{"formula": "Cu monomer on a monolayer of Rh strained pseudomorphically to Ru(0001)", "xc": "r2SCAN+rVV10", "remark": "the added element's arrangement is assumed", "shortest adatom–Rh bond length at the global-minimum site [Å]": 2.49, "adatom z coordinate at its ground-state site, with the clean surface's topmost atom at z = 0 [Å]": 1.91, "Bader partial charge at the energetically preferred site [e]": 0.16, "unsigned Hirshfeld spin moment of the adatom in its ground-state adsorption site [Bohr magnetons]": 0.00, "energy of the hcp hollow relative to the fcc hollow [eV]": -0.008}